Calculated properties

DFT-r2SCAN run on Y5Pt2Ag in I4/mcm finished: bulk resistivity times mean free path along the axis where the product is largest = 26.8 ×10⁻¹⁶ Ω m², transport spin polarization = 1 %